Task: estimate the r²SCAN result for Zr2Ti3VN8 [Cm] (remark: doubtful: the cell and its end members may not have kept one structure).
Answer: energy of mixing from ZrTi2N4 and ZrV2N4 in the Cmcm structure -12.73 meV/atom